Calculations on an O atom (bonded to 2 In and 1 Ga; 3.35 Å from the defect) at an O vacancy holding one H (charge -1; as H on metal; the missing O was bonded to 2 Ga and 1 Zn; nearest metals Zn at 1.4 Å, Ga at 1.4 Å, Ga at 2.0 Å, Zn at 3.4 Å and Zn at 3.7 Å) in InGaZnO4 quenched into the amorphous state at 3 K ps⁻¹ with LAK on r²SCAN geometries (remark: such values missed their lab check; a learned potential made the glass; it may ionize in a larger cell; metals trap two of the electrons, and in HSE06 such forms are almost never as stable as charge +1) yield a quadrupole coupling C_Q of ¹⁷O of 3.23 MHz.